We ran BEEF-vdW on a lead atom occupying a mercury lattice site in stannite Cu₂HgGeS₄ (I-42m, No. 121) (1/4 substitution) and found that its substitution energy is -0.40 eV.
We ran r²SCAN on Zr₃AlN (Cmcm, No. 63) and found that its density of states within about 0.4 eV of the Fermi energy is 0.550 states/eV per atom.
We ran PET-MAD-S 1.6 (machine-learned potential) on NbIrB3 (Cmcm) and found that its ΔEf is -0.52 eV per atom.
We ran r2SCAN+D3(BJ)-ATM on a gallium atom occupying a molybdenum lattice site in 2H-molybdenum diselenide (1/8 substitution) (remark: doubtful) and found that its net magnetic moment of the simulation cell (spin only) is 0.275 μ_B and its maximum site-projected spin moment is 0.063 μ_B.
We ran GGA-PBEsol on the Fe₂Ir₃Zn(110) surface (P4/mmm, No. 123) (5.7 Å slab) and found that its E_surf is 2.86 J/m^2.
When neutral interstitial cobalt in HfCoAl₂ (P4/mmm, No. 123) (32-atom simulation cell) is calculated with r²SCAN (remark: doubtful), the net magnetic moment of the simulation cell (spin only) is 6.757 μ_B.
We ran r2SCAN+SOC on the Sc₂PtSn(010) surface (P2₁/m, No. 11) (4.4 Å slab) and found that its E_vac − E_CBM is 3.79 eV.
When LiTaIrAl (F-43m, No. 216) is calculated with DFT-LDA, the birefringence (ne − no) is 0.000.